Simulation summary

* rhombohedral NpO₃ (R3̄m): r2SCAN magnetization M 0.00 μ_B/atom